Calculated properties

- non-crystalline In–Ga–Zn oxide with [In]:[Ga]:[Zn] = 4:1:1, O atom (bonded to 4 In at 2.14 to 2.25 Å), quenched sample no. 6, free of defects: r2SCAN with semicore states (remark: such values missed their lab check; a learned potential made the glass) NQCC C_Q for ¹⁷O 1.72 MHz
- clean p(2×2)-reconstructed Si0.5Ge0.5(100) surface with asymmetric dimers, O atom (bonded to O, and to Ge of the surface) of intact adsorbed O2, surface coverage 0.82 nm⁻²: r2SCAN ΔSCF on r2SCAN+rVV10 geometries (remark: not checked against measurements; one random arrangement of the alloy; at best metastable, as a reacted form is lower) initial-state O 1s chemical shift referenced to O bonded to 2 H atoms in the free H2O molecule 1.23 eV
- the aqueous cleavage of the Y-O bond of Y(OH)2(H2O)-OSi(OH)3 (a cluster model of a silicate of Y) by H3PO4, 3 further explicit waters, etchant at 1 mol/L, an alternative to the lowest path found, a path on which the metal first binds the new group: r2SCAN-D4/SMD//B3LYP-D4 (remark: this method missed its lab check; the metal has fewer neighbors than in many solids, so may react far more easily than its film; the metal may hold too few waters; ωB97M-V's barriers on metals are below measured ones; forms with a further bridge, which can be much lower, were left out) effective activation Gibbs energy at 25 °C (maximum rise above the lowest preceding minimum, reactants included) 44.4 kJ mol⁻¹
- 3C-SiC, Si-on-C antisite defect (Si_C), net magnetization 1 μB (q = +1), 0 μB (q = 0): HISS + one-dimensional multiphonon theory with HSE06 coupling (remark: from an extrapolated curve; such values missed their lab check badly, and real capture can be far faster) direct non-radiative multiphonon capture cross-section for holes at 300 K, defect initially in charge state 0 2.1e-14 cm²
- AlH2(N(CH3)2) on the Al-terminated Ni2Al3(10-11) surface: detailed balance with unit sticking on rev-vdW-DF2 (remark: this method missed its lab check on binding energies) log10 of the thermal desorption rate constant k_des in s⁻¹ at 200 °C -9.5, log10 of the thermal desorption rate constant k_des in s⁻¹ at 300 °C -4.7, log10 of the thermal desorption rate constant k_des in s⁻¹ at 400 °C -1.4
- the reaction cyclo[CH(SiH)CHCHCHCH]* → (Cp)* + SiH* on Mo/Si-terminated tetragonal MoSi2(110): harmonic transition-state theory on optB88-vdW//rev-vdW-DF2 (remark: the same calculation in rev-vdW-DF2 missed its lab check on barriers) log₁₀ of the forward rate constant kf (s⁻¹) at 200 °C 6.7, log₁₀ of the forward rate constant kf (s⁻¹) at 300 °C 8.0, log₁₀ of the forward rate constant kf (s⁻¹) at 400 °C 8.9, 300 °C reverse rate constant per site at unit coverages, log10(k/s⁻¹) 8.0
- amorphous In-Ga-Zn oxide (In:Ga:Zn = 5:1:3), O atom (bonded to 4 In at 2.10 to 2.42 Å), defect-free, quenched sample 5: r2SCAN with semicore states (remark: such values missed their lab check; a learned potential made the glass) NQCC C_Q for ¹⁷O 0.92 MHz
- ordered Hf0.5Zr0.5O2 (Pc, No. 7), substitutional Al impurity at the Zr site neighboring a substitutional Si impurity at the Hf site (Al_Zr–Si_Hf), polar orthorhombic phase, Hf and Zr in alternate (001) planes, charge 0, spin 1/2, about C1 symmetry, nucleus: Si with 6 O at 1.74 to 1.86 Å, part of the defect, 1.79 Å from the atom with the most spin: DD-PBE0 on HSE06 geometries (remark: a lower, rearranged state exists; the isotropic part lacks core polarization) isotropic hyperfine constant a(²⁹Si) 30.2 MHz, ²⁹Si anisotropic HFCC A_aniso (A∥ = A_iso + 2A_aniso) -0.57 MHz
- C-type Y2O3, O vacancy neighboring an Y vacancy (V_O–V_Y), charge -2, spin 1/2, on the Y site with 6 O at a mean 2.28 Å, about C1 symmetry, nucleus: Y with 5 O at 2.11 to 2.34 Å, 3.7 Å from the atom with the most spin: DD-PBE0 on HSE06 geometries (remark: hardly checked against measurements for such a metal; the orbital term is left out, and may be large; the isotropic part lacks core polarization) isotropic hyperfine constant a of yttrium-89 -31.4 MHz, ⁸⁹Y uniaxial hyperfine constant (A∥ − a_iso)/2 -3.73 MHz
- gaseous GaFCl, name: chlorofluorogallium: binary-encounter-Bethe (BEB) theory on G0W0 levels//ωB97X-D3(BJ) (remark: this method missed its lab check) maximum total electron-impact ionization cross section 7.33 Å²
- Cl absorbed interstitially just beneath the CoSi(100) surface with Co/Si termination, 1.3 Cl atoms/nm², lowest-energy site 2.15–4.3 Å below the surface: BEEF-vdW on rescaled rev-vdW-DF2 geometries (remark: the same calculation in rev-vdW-DF2 missed its lab check on pure metals; the clean slab may be magnetic; metastable, as a structure with a displaced host atom lies over 1 eV lower) Cl absorption energy relative to gas-phase HCl − ½ H2 (negative = exothermic) 8.75 eV
- adsorbate-free TiC(100), ordered monolayer of the amine C4H11N (R-NH2 → RNH2*, R = butyl), 3.57 molecules/nm², 1 per cell: rev-vdW-DF2 (remark: this kind of calculation missed its lab check; such tilts were far too large) tilt angle of the tails relative to the surface normal 63 °
- SnF4(001) surface, reaction Sn* + F* + Zn(C2H5)2(g) → Sn(C2H5)* + ZnF(C2H5)(g) at a top Sn atom (originally bonded to 6 F), 1.65 nm² surface cell: RPBE//r2SCAN+rVV10 (remark: not checked against measurements) reaction energy for uptake of the ligand -1.05 eV
- the aqueous oxidation of the Si-Sb bond of SiF3-SbH2 (a cluster model of antimony-doped silicon) by peracetic acid, 3 further explicit waters, etchant at 1 mol/L, multistep oxidation: ωB97M-V/SMD//B3LYP-D4 (remark: this method missed its lab check) reactant complex (RC) electronic energy relative to infinitely separated reactants -25.8 kJ mol⁻¹, electronic energy of the first saddle point (Si–O bond making with H transfer) relative to the separated-reactant asymptote -10.8 kJ mol⁻¹, Eel(adduct intermediate) − Eel(separated reactants) -32.1 kJ mol⁻¹, electronic energy of the second transition state relative to the separated reactants (Si-O forms, Sb-O forms, Si-Sb breaks, O-O breaks and H transfer) -9.0 kJ/mol, Eel(product complex) − Eel(separated reactants) -487.8 kJ mol⁻¹
- wurtzite BeO, substitutional B impurity at the Be site neighboring a substitutional F impurity at the O site (B_Be–F_O), charge -1, C1 symmetry, atom: the defect's B, with 2 O and 2 Be as neighbours: r2SCAN single-atom spring constant k_max along the stiffest direction with all other atoms clamped 30.8 eV/Å², self-force constant along the middle principal axis with the rest of the lattice frozen 16.6 eV/Å², smallest eigenvalue of the on-site force-constant matrix with all other atoms held fixed 11.7 eV/Å²
- Rh adatom, Rh(100) substrate: optB88-vdW//rev-vdW-DF2 (remark: the same calculation in rev-vdW-DF2 missed its lab check) formation energy with respect to Rh(s) 0.76 eV